Within GGA-PBEsol, the (11$\bar{2}$0) surface plane of rhombohedral ordered AlP$_{0.6}$As$_{0.4}$ [R3m, No. 160] (7.9 Å film) is found to have a surface energy of 0.88 J/m2.
The (110) surface plane of cubic ReRuTa$_{2}$ [Fm$\bar{3}$m, No. 225] (6.8 Å film) was studied in GGA-PBE, where its surface energy equals 2.64 J/m2.
The (001) surface plane of rutile O$_{2}$Sn (8.0 Å film) was studied in MACE-MPA-0 (machine-learned potential), where its surface energy equals 1.91 J/m2.
The (110) surface plane of CsCl-type CoSi (11.7 Å film) was studied in GGA-PBEsol, where its surface energy equals 1.14 J/m2.
The (100) surface plane of orthorhombic O$_{5}$Ta$_{2}$ [Cmmm, No. 65] (7.7 Å film) was studied in GGA-PBEsol (remark: doubtful: it includes the strain energy of another functional's geometry), where its surface energy equals 0.72 J/m2.
Within PET-OMAD-S (machine-learned potential), the (11$\bar{2}$0) surface plane of trigonal In$_{2}$NP [P3m1, No. 156] (5.8 Å film) is found to have a surface energy of 0.65 J/m2.
Within LDA, the (110) surface plane of γ-BrCu [F$\bar{4}$3m, No. 216] (4.0 Å film) is found to have a surface energy of 0.31 J/m2.
The (111) surface plane of cubic Cl$_{6}$Rb$_{2}$Sb [Fm$\bar{3}$m, No. 225] (17.5 Å film) was studied in optB88-vdW (remark: doubtful: it includes the strain energy of another functional's geometry), where its surface energy equals 0.19 J/m2.
Within GGA-PBE, the (10$\bar{1}$0) surface plane of wurtzite SZn [P6$_{3}$mc, No. 186] (16.2 Å film) (remark: doubtful: it includes the strain energy of another functional's geometry) is found to have a surface energy of 0.36 J/m2.
Within MACE-MPA-0 (machine-learned potential), the (100) surface plane of D023 Al$_{3}$Hf (6.0 Å film) is found to have a surface energy of 1.65 J/m2.
Within GGA-PBEsol, the (010) surface plane of monoclinic BaSSe [Cc, No. 9] (4.8 Å film) is found to have a surface energy of 0.42 J/m2.
Within PET-OMat-S (machine-learned potential), the (11$\bar{2}$0) surface plane of rhombohedral AsEuISr [R3m, No. 160] (8.9 Å film) is found to have a surface energy of 0.55 J/m2.
In experiments on F2Sr (fluorite, Fm-3m), the surface energy is 0.42 J/m² (controlled cleavage). Within GGA-PBE, the (110) surface plane of cubic F$_{2}$Sr [Fm$\bar{3}$m, No. 225] (14.3 Å film) (remark: doubtful: it includes the strain energy of another functional's geometry) is found to have a surface energy of 0.52 J/m2.
Within RPBE, the (110) surface plane of cubic ordered Ta$_{0.5}$Nb$_{0.5}$ [Pm$\bar{3}$m, No. 221] (7.0 Å film) (remark: doubtful: it includes the strain energy of another functional's geometry) is found to have a surface energy of 2.04 J/m2.
The (11$\bar{2}$0) surface plane of trigonal CGe$_{3}$ [P3m1, No. 156] (9.1 Å film) was studied in optB88-vdW (remark: doubtful: it includes the strain energy of another functional's geometry), where its surface energy equals 0.42 J/m2.
Within GGA-PBE, the (100) surface plane of tetragonal MoNTi [I$\bar{4}$m2, No. 119] (4.2 Å film) is found to have a surface energy of 1.72 J/m2.